Compound; Symmetry; Case; Theory; Remark; Result
unimolecular gas-phase decomposition of Ni(C2H4)(CO)2 to Ni(CO)2 + C2H4; -; -; ωB97M-V//ωB97X-D3(BJ); not checked against measurements; bond dissociation energy (BDE) at 0 K 1.36 eV
gas-phase reaction SnCpMe3 → SnMe3 + Cp; -; -; PBE0-D3(BJ); not checked against measurements; "bond strength as the dissociation enthalpy at T = 298 K 236.3 kJ/mol; ΔrS(298 K, 1 bar) 180 J/(mol K)"
gas-phase protolysis ScCp3 + HCl → ScCp2Cl + CpH; -; -; PW6B95-D3(BJ)//ωB97X-D3(BJ); the same calculation in ωB97M-V missed its lab check on transition metals' reaction enthalpies; ΔrH(298 K) -83.8 kJ/mol
Ge; No. 227; substitutional Hf solute on the Ge site at a coherent (111) twin boundary, q = 0; PBEsol on rescaled r²SCAN geometries (VASP); not checked against measurements; E_seg at the site nearest the fault plane, negative for binding -0.153 eV
wurtzite ZnO with Sc on 4.17% of the cation sites and compensating vacancies on 2.08% of the cation sites; -; stress-free, one quasi-random Zn45Sc2O48 cell; r²SCAN+rVV10; "not checked against measurements; functionals disagree widely"; k_t² 19.6 %
Ru(cyclo[C(CHCH3)CHCHCHCH])(EtCp) adsorbed on Ru(0001); -; -; r²SCAN+rVV10//rev-vdW-DF2; the same calculation in rev-vdW-DF2 missed its lab check; ΔEf (vs. Ru(s), CH4(g), H2(g)) 12.53 eV
unmodified copper (100); -; ordered monolayer of the phosphonic acid C12H27O3P (R-PO(OH)2 → RPO3* + H2, R = dodecyl), molecular coverage 3.94 nm⁻², 1 per periodic cell; rev-vdW-DF2; this kind of calculation missed its lab check; film thickness from the topmost atom of the uncoated substrate to the topmost atom of the monolayer, ignoring hydrogen 13.9 Å
substitutional Cu on the Zr site in amorphous Zr41Si11N48; -; averaged over the different sites; PBEsol on r²SCAN geometries; "not checked against measurements; a learned potential made the glass; other atoms move most in some hops; some hops don't start from their lowest state; only 2 sites gave a value; sites were chosen for an easy hop of the host's atom"; migration barrier into a neighboring Zr vacancy 0.22 eV
fluorinated alpha-Al2O3(0001), 15.3 F/nm²; -; ligand transfer F* + HI → I* + HF, which hands I to a top Al atom (originally bonded to 3 O and 3 F), 1.37 nm² supercell; ωB97M-V//r²SCAN+rVV10; not checked against measurements; "E_ads before reaction (negative = bound) -0.17 eV; overall reaction energy, separated reactants to separated products 1.78 eV; energy of the adsorbed product state with respect to the separated reactants 1.65 eV; ΔE_des of the gaseous product 0.13 eV"
OZn; -; (V_Zn + Cu_Zn) complex, charge 0, spin 3/2, about C1 symmetry, nucleus: Zn with 4 O at 1.94 to 2.00 Å, 5.63 Å from the atom with the most spin; PBEsol on HSE06 geometries; "another electronic state than HSE06's; sensitive to the k-mesh"; "quadrupole coupling constant of ⁶⁷Zn 10.9 MHz; atomic spin population (Voronoi partitioning) 0.010 electrons"
transition state of the gas-phase reaction Ru(C6H6) + Si(NH2)4 → RuH(NHSi(NH2)3)(C6H6); -; "singlet path; second reactant: a molecular model of an amino group; surface modeled: silicon nitride"; ωB97X-D3(BJ); another of the model's groups binds in the highest saddle, which may lie too low; "breaking hydrogen–nitrogen bond distance 1.32 Å; H-N Mayer bond order (breaking bond) 0.37; length of the forming Ru–H bond 1.66 Å; Mayer bond order (MBO) of the Ru–H bond being formed 0.58; length of the forming Ru–N bond 2.19 Å; Mayer bond order (MBO) of the Ru–N bond being formed 0.39"
unimolecular gas-phase decomposition of SiH2(SH) to SiH2 + SH; -; -; PBE0-D3(BJ)//ωB97X-D3(BJ); not checked against measurements; bond dissociation energy (BDE) at 0 K 3.06 eV
Mg-substituted polar orthorhombic HfO2 with Mg on 3.12% of cation sites and 1.56% of the O sites vacant to compensate it; -; biaxially strained (-3%) (111) film, single Hf31MgO63 SQS, coherent polarization reversal by exchange of the polar and nonpolar spacer layers; HSE06 on r²SCAN+rVV10 geometries; not checked against measurements; barrier height for polarization switching 33.3 meV per formula unit
amorphous In-Ga-Zn oxide (In:Ga:Zn = 1:4:1); -; "O atom (bonded to 2 In and 2 Ga; 3.65 Å from the defect) at interstitial H (charge +1; as a hydroxyl; nearest metals In at 2.5 Å, In at 2.7 Å, Ga at 3.0 Å, In at 3.2 Å and In at 3.3 Å)"; DFT (r2SCAN); "such values missed their lab check; a learned potential made the glass"; "electric quadrupole coupling constant C_Q of the O-17 nucleus -2.44 MHz; asymmetry ηQ of the quadrupole coupling tensor 0.53"
bond scission of adsorbed CH3N that gives CH2N* and H* on cobalt (0001); -; -; rev-vdW-DF2; -; "length of the breaking C-H bond in the transition state 1.50 Å; TS imaginary mode frequency with a frozen slab (absolute value) 880 cm-1; net charge on the adsorbate at the saddle point (Bader partitioning) -0.67 e; zero-point energy correction to the forward activation energy -0.14 eV"
sinoite (N2OSi2); -; (V_O + V_O) complex, charge -1, spin 1/2, about Cs symmetry, nucleus: Si with 3 N at 1.76 to 1.83 Å and 1 Si at 2.44 Å, with the most spin, mean of 2 alike; r²SCAN on HSE06 geometries; the isotropic part lacks core polarization; "isotropic hyperfine constant a(²⁹Si) 6.05 MHz; axial spin-dipolar term b of the ²⁹Si A-tensor (A∥ = a_iso + 2b) -10.5 MHz"
F absorbed interstitially just beneath the NiAl(110) surface with Al/Ni termination; -; F coverage of 1.4 atoms/nm², most favorable site 2.15 to 4.3 Å beneath the surface; r²SCAN+rVV10 on rescaled rev-vdW-DF2 geometries; the same calculation in rev-vdW-DF2 missed its lab check on pure metals; ΔE_abs(F) vs. HF(g) − ½ H2(g) (< 0 exothermic) 2.60 eV
splitting of Ti(NH3)F4* into TiF4* + NH3* on the mixed nitrogen/titanium-terminated TiN(100) surface; -; -; optB88-vdW//rev-vdW-DF2; the same calculation in rev-vdW-DF2 missed its lab check; forward activation barrier from the adsorbed reactant 1.22 eV
InP; -; Cu_In defect, most favourable atomic arrangement for each defect charge; DFT (r2SCAN); -; "defect relaxation volume in charge state -2 at EF = E_VBM -17.8 Å³; relaxation volume for q = -2, EF at the CBM -45.2 Å³; dΔE_f/dε for (001) in-plane biaxial strain (positive in tension), q = -2, εF = 0 at the VBM 69 meV/%; strain sensitivity of the charged-state formation energy at the VBM, q = -2, uniaxial tensile stress along [110], signed per unit tensile strain 34 meV/%"
dissociation of GeHCl2⁻ into GeCl2⁻ and H in the gas phase; -; -; ωB97M-V//ωB97X-D3(BJ); not checked against measurements; D(0 K) 2.86 eV
Mg on the Ga site at the 180° domain boundary on the (10-10) plane in wurtzite GaN; -; IDB*-type inversion domain wall (zigzag), defect in the -1 charge state, areal defect density 1/99 Å⁻²; r²SCAN on r²SCAN+rVV10 geometries; "not checked against measurements; uncorrected for its images' field, which can attract the wall"; "binding energy of the defect to the domain wall, positive for attraction 0.095 eV; absolute difference in defect energy between the two domains 0.000 eV"
In- and Ta-codoped o-ZrO2 (Pca2₁), In at 12.5% and Ta at 12.5% of the cation sublattice; -; zero stress, single Zr24In4Ta4O64 SQS, homogeneous polarization switching via the tetragonal phase; DFT-PBEsol; not checked against measurements; "barrier height for polarization switching 49.1 meV per formula unit; reaction energy of polarization switching, E_final − E_initial, without dopant rearrangement 0.4 meV per formula unit; Ps along c (ΔP/2) 53.0 μC cm⁻²"
Os + Pt system (two neutral atoms in free space); -; lowest electronic state found, head-on collision, vs. center-of-mass energy; scalar-relativistic CCSD(T); "not checked against measurements; lacks spin-orbit coupling, which matters here; less sure, as one determinant describes the pair poorly"; closest-approach distance at 1 eV 1.859 Å
gas-phase dissociative ionization e⁻ + Mo(NtBu)(NH2) → Mo(NH2) + NtBu⁺ (rearranged) + 2 e⁻; -; -; r²SCAN-D4//ωB97X-D3(BJ); "not checked against measurements; a structure keeps a stray imaginary mode"; thermodynamic threshold (T = 0 K) 10.47 eV